Simulation summary

Mg3Zn2Se5 [No. 166] was studied in DFT-LDA, where its formation energy from the elements equals -0.96 eV per atom.